According to r2SCAN meta-GGA, GaBa2Se [Cmcm, orthorhombic] has a formation enthalpy of -1.4 eV per atom. According to HSE06 hybrid DFT, AgCu6Ge [P-6m2] (remark: doubtful: it includes the strain energy of another functional's geometry) has a formation enthalpy of 0.0 eV per atom. According to HSE06 hybrid DFT, Pt4ZrS7Se3 [P3m1, trigonal] (ε_biax = +1.6% in the (0001) plane) has a calculated direct gap E_g,dir of 1.020 eV. According to r2SCAN meta-GGA, Sc2RuAu [P42/mmc] has an average volume per atom of 18 Å³/atom. At the HSE06 hybrid DFT level, CrRh2Sn [Fm-3m] shows an electronic DOS in a window of about ±0.2 eV centered on the Fermi energy of 0.340 states/eV per atom, a spin polarization near the Fermi level of 71.83 % and a maximum spin magnetic moment on a single atom of 3.562 μ_B. At the MACE-MPA-0 (machine-learned potential) level, Ag2Sn3PbAs6 [P1] shows a bulk modulus K of 44 GPa. According to PET-OMat-S (machine-learned potential), Cd4PbTe5 [R3m, rhombohedral] has a formation enthalpy of -0.4 eV per atom. At the r2SCAN meta-GGA level, Ni3Ti3Ge2Si [Imm2, orthorhombic] (same cell size and shape as Ti3Pt3Ge2Si) (remark: doubtful) shows an electron effective mass m* of 1.04 mₑ.